Simulation summary

monoclinic Mo2N5Ti2Zr (#12), -2% biaxial strain in the (001) plane
functional: PET-OMat-S (machine-learned potential)
energy difference ΔE with respect to the unstrained lattice: 16.15 meV/atom
mean biaxial stress (tension positive): -12.90 GPa

pyrochlore Cd2O7Ta2, +3% biaxial strain in the (001) plane, other dimensions held
functional: DFT (PBEsol)
remark: doubtful
energy difference ΔE with respect to the unstrained lattice: 24.94 meV/atom

monoclinic Al5As6Ga (#8), +2% uniaxial strain along [100]
functional: GFN1-xTB (tight binding)
energy difference ΔE with respect to the unstrained lattice: 2.125 meV/atom
uniaxial normal stress (compression negative): 1.547 GPa

Hg8S5Se3 (P3m1), +1.6% uniaxial strain along [0001]
functional: PET-OMAD-S (machine-learned potential)
energy difference ΔE with respect to the unstrained lattice: 1.333 meV/atom
uniaxial normal stress (compression negative): 1.005 GPa